Calculated properties

We ran harmonic transition-state theory on r2SCAN+rVV10//rev-vdW-DF2 on the reaction cyclo[C(CH2CH3)CH2CH2CHCH]* → EtCpH* + H* on Ru(0001) (EtCpH: 1-ethylcyclopentadiene) (remark: the same calculation in rev-vdW-DF2 missed its lab check on barriers) and found that its log10 of the forward rate constant in s⁻¹ (200 °C) is 9.7, its log10 of the forward rate constant in s⁻¹ (300 °C) is 10.4, its log10 of the forward rate constant in s⁻¹ (400 °C) is 10.9 and its log10 of the backward rate constant in s⁻¹ (300 °C, per site at unit coverages) is 5.4.